Simulation summary

When AgAlSiTe4 (I-4) is calculated with G0W0 with spin-orbit coupling, the calculated bandgap is 1.85 eV.

When hexagonal Hf5Si3N (0001) (P6_3/mcm) is calculated with GGA-PBEsol, the surface energy is 2.34 J/m².

We ran DD-r2SCANH with spin-orbit coupling on BaBiInWO6 (P21/m) and found that its offset of the lowest direct gap above the band gap computed with DD-r²SCANH is 0.25 eV.

We ran revTPSS on orthorhombic NaAuIn3Pb (Cmcm) and found that its formation energy from the elements is -0.14 eV atom⁻¹.

When MgAl6As4Se4 (I-42m) is calculated with r2SCAN+rVV10, the average volume per atom is 23.8 A^3/atom.

When monoclinic Na3SbBr6 (P2_1/c) is calculated with r2SCAN+rVV10, the formation energy from the elements is -1.33 eV atom⁻¹.

When hexagonal B11C12N9 (P-6m2) (species: N2) is calculated with r²SCAN, the ΔE for N2 release is 5.20 eV per molecule and the mass loss as N2 in the first decomposition step is 32.4 %.

We ran r2SCAN+U on rhombohedral Ni3Mn3V4O16 (21-31) (R32) and found that its surface energy is 1.04 J/m².

When triclinic SbO2(OH) (P-1) is calculated with r2SCAN+D4, the formation energy from the elements is -1.32 eV atom⁻¹.

When a (103) slab of tetragonal SrZnO2 (strontium zinc oxide) (I-42d) is calculated with r²SCAN, the surface energy is 0.92 J/m².

We ran r2SCAN+rVV10 on trigonal InGeAsO6 (P321) and found that its formation energy from the elements is -1.73 eV atom⁻¹.

When tetragonal LiMnAl2 (P4/mmm) is calculated with r²SCAN, the bulk modulus is 53 GPa.

When orthorhombic Ca3AsN is calculated with derived from a search for surface states (r2SCAN+rVV10) (remark: may differ on a face or cut of like energy), the semilocal Eg(surface)/Eg(bulk) is 51 %.

When tetragonal ThCu2Si2 (112) (I4/mmm) is calculated with r²SCAN, the E_vac − EF is 4.32 eV.

We ran r²SCAN on tetragonal Pd16SiBi7 (I4/mmm) and found that its total magnetic moment per atom is 0.00 μ_B/atom.

When monoclinic ErMoO4Cl (C2/m) is calculated with G0W0 from r2SCAN (remark: 4f levels left out), the calculated Eg (G0W0) is 5.38 eV.

We ran r²SCAN on ScHfSb (P4/nmm) and found that its bulk modulus is 94 GPa.

When trigonal Zr4Hg2C3 (P-3m1) is calculated with r²SCAN, the volumetric mass density is 9.09 g/cm^3, the decomposition energy ΔEd (compound minus competing phases) is -17 meV/atom, the energy of cohesion is 5.97 eV atom⁻¹ and the DOS at EF is 0.19 per eV per atom.

When rhombohedral TlCuZn6Be6S14 (R3) is calculated with r²SCAN, the average volume per atom is 17.6 A^3/atom.

When orthorhombic KYPt2 (Pmmn) is calculated with r²SCAN, the average volume per atom is 25.3 A^3/atom.

When the (10-12) surface of MoN2 (P-6m2) is calculated with r²SCAN (remark: may be polar), the surface energy is 2.49 J/m².

When tetragonal K2Ba5Mg4Mn8As12 (I4/mmm) is calculated with r2SCAN+rVV10, the volumetric mass density is 4.92 g/cm^3, the decomposition energy ΔEd (compound minus competing phases) is 23 meV/atom and the energy of cohesion is 3.70 eV atom⁻¹.

When cubic Bi2Co2O7 (Fd-3m) is calculated with r²SCAN, the shear modulus is 104 GPa and the modulus of elasticity in tension is 265 GPa.

When orthorhombic Y2NiB10 (Pbam) is calculated with r²SCAN, the bulk modulus is 193 GPa.

When rhombohedral Ca2TiSn(SO4)6 (R3) is calculated with r2SCANh, the calculated bandgap is 3.95 eV.

When Zr5O2 (C2/c) is calculated with r²SCAN, the bulk modulus is 151 GPa.

When monoclinic HgW7F48 (Pm) is calculated with r2SCAN+rVV10, the average volume per atom is 13.5 A^3/atom.

When HfSnO4 (P2/c) is calculated with r2SCAN+rVV10, the formation energy from the elements is -2.88 eV atom⁻¹.

We ran r²SCAN on Ga31ZrO48 (Cm) and found that its bulk modulus is 178 GPa.

We ran GW (G0W0 from r2SCAN) on orthorhombic Cs3KNa8(BO3)4 (Pmm2) (start: r²SCAN) and found that its calculated bandgap is 6.40 eV.

We ran r²SCAN on orthorhombic Ni2Pd4GaSi5 (Pmn2_1) and found that its average volume per atom is 14.0 A^3/atom.

We ran r²SCAN on the (10-1) surface of Ca8As2S5 (P21/c) and found that its valence band maximum below the vacuum level is 3.92 eV.